Simulation summary

mTASK run on In2BP3 (I-4m2), (100) surface, 3.7 Å film finished: ionization energy = 4.58 eV
r2SCAN meta-GGA run on (100)-oriented Sr2CuGe2O7 surface (P-421m), 12.4 Å thick film finished: ionization energy = 4.71 eV
rVV10 run on ordered Sn0.5Ge0.5Se (P21/c), 2D sheet, 2 layers thick finished: ionization energy = 4.68 eV
DFT (PBEsol) run on SbSeO (C2), 2D sheet, 4 layers thick finished: ionization energy = 4.69 eV